DFT results

bare Ru(0001), reaction RuO4 → RuO3* + O* at a full inhibitor layer of CF3COOH (bound by CF3COOH → C2O2F3* + ½ H2; 6.3 per nm²), 1.57 nm² cell, gas at 10 Pa; transition-state theory on rev-vdW-DF2//r²SCAN+rVV10 (remark: not checked against measurements; from a constrained structure, not a true saddle; the inhibitors move aside, over an unknown barrier; the rate leaves out the wait in a deeper state, so may be far too fast; the top may be a constrained point on the way into the layer; with estimated vibrations); lg(r_net / s⁻¹) per site, competing pathways excluded, T = 150 °C: -35.9; lg(r_net / s⁻¹) per site, competing pathways excluded, T = 250 °C: -28.9; lg(r_net / s⁻¹) per site, competing pathways excluded, T = 350 °C: -24.2